Calculated properties

- nickel monosilicide in Pnma, unsupported Ø 1 nm nanowire with [010] axial orientation, made, 22-atom Ni11Si11 repeat unit, competing spin configuration, largest moment 0.1 μB, sum of moments 0.44 μB: r2SCAN meta-GGA (remark: not checked against measurements; another spin state competes) ballistic conductance per cross-sectional area (300 K, current along the wire) 0.536 ×10¹⁵ S/m²